Computed values

| formula | symmetry | method | remark | ΔEf [eV atom⁻¹] |
|---|---|---|---|---|
| RbTiBr3 | P6_3/mmc | r2SCAN | doubtful: it relaxed to a cell whose proportions differ from the given one's by over 8% | -1.74 |